Computed values

formula	case	functional	remark	2D density of Hf(film)···Ir(electrode) close contacts [per nm²]	closest Hf(film)···Ir(electrode) contact [angstrom]	⟨d⟩ of Hf(film)–Ir(electrode) contacts [angstrom]
polar orthorhombic Hf0.5Zr0.5O2(111) thin film (space group Pca2_1) with iridium (111) top and bottom electrodes shorted together	6 cation planes thick, ordered alloy, fcc Ir strained to fit the film, abrupt single-domain model, polarization counted from cubic fluorite, at the interface that the polarization points toward	r²SCAN+rVV10	not checked against measurements	13.3	2.94	3.28